When Hf3Co2In3 (P-62m) is calculated with DFT-PBEsol (remark: without LO-TO splitting), the highest-frequency Γ mode without LO–TO splitting is 210 cm-1.
We ran DFT-HSE06 on PbGeSi4 (Imm2) and found that its computed direct band gap is 0.647 eV.